Crystal & Symmetry & Case & Functional & Remark & Result \\
\hline
AuNi & C2/m & (001)-oriented surface, thickness t = 4.3 Å & PBEsol & - & work function 5.37 eV \\
KAlMo2O8 & P-3m1 & neutral Mo interstitial, 36-atom cell, from the pure elements & vdW-DF-cx & doubtful: it includes the strain energy of another functional's geometry & energy of formation 4.27 eV \\
FeCo3B2 & Fmm2 & - & PET-OMat-S (machine-learned potential) & without LO-TO splitting & maximum zone-center phonon frequency (no LO-TO splitting) 531 1/cm \\
wurtzite magnesium telluride & P6_3mc & neutral V(Mg), 36-atom cell, Te-rich growth conditions & PBE & doubtful & energy of formation 2.21 eV \\